First-principles data

Task: estimate the LDA result for Bi1 Mg1 P1 Sr2 (space group Cmc21) (remark: doubtful: it includes the strain energy of another functional's geometry).
Answer: formation energy -1.00 eV/atom